Simulation summary

Calculations on the (100) face of Pd$_{2}$Al (No. 62) (top layer Pd, then Pd) with DFT-r2SCAN yield a surface energy σ of 1.79 J m⁻².